Computed values

Q: What does r2SCAN meta-GGA give for Hf replacing Ga (Hf_Ga) in beta-gallia (octahedral Ga site, charge +1)?
A: The distance of the hafnium atom from its nominal lattice position is 0.06 Å.

Q: What does HSE06 hybrid DFT give for Ir on Ga's site in wurtzite GaN (P63mc) (net spin 0 μB at charge +2 and 1 μB at charge +1) (remark: such energies were too low in their lab check)?
A: The vertical photoluminescence energy for electron capture at charge +2 is 1.21 eV, the vertical optical ionization energy, electron to the conduction band, initial charge state +1 is 2.48 eV, the vertical transition energy for radiative hole capture, initial charge state +1 is 0.74 eV and the vertical valence-band-to-defect transition energy, initial charge +2 is 2.01 eV.